Simulation summary

Within r²SCAN, Pb2HgNpO6 [R3, no. 146] is found to have a size of the spin moment per neptunium atom with spin-orbit interaction included of 0.96 μ_B.
Within r²SCAN, TaVMn2 [Pmma, no. 51] is found to have a size of the spin moment per tantalum atom with spin-orbit interaction included of 0.30 μ_B, a size of the spin moment per vanadium atom with spin-orbit interaction included of 1.61 μ_B and a total spin moment M_spin with spin–orbit coupling (SOC) of 0.50 μB per formula unit.
Within r²SCAN+rVV10, Rb2NaAmCl6 [C2/m, no. 12] is found to have a size of the spin moment per americium atom with spin-orbit interaction included of 5.54 μ_B.
Within r²SCAN, Fr2KAm2Si4O14 [Cmmm, no. 65] is found to have a size of the spin moment per americium atom with spin-orbit interaction included of 4.03 μ_B and a total spin moment M_spin with spin–orbit coupling (SOC) of 8.66 μB per formula unit.
Within r²SCAN, Mg2PaPuO8 [Cmmm] is found to have a size of the spin moment per plutonium atom with spin-orbit interaction included of 0.99 μ_B.
Within r²SCAN, HfVB2 [Amm2, no. 38] is found to have a size of the spin moment per vanadium atom with spin-orbit interaction included of 0.44 μ_B.
Within r²SCAN, Hf10CrSb5 [I422] is found to have a size of the spin moment per chromium atom with spin-orbit interaction included of 2.82 μ_B.
Within r²SCAN+U+rVV10, Cs2PbNiCl6 [Fm-3m] is found to have a size of the spin moment per nickel atom with spin-orbit interaction included of 1.66 μ_B.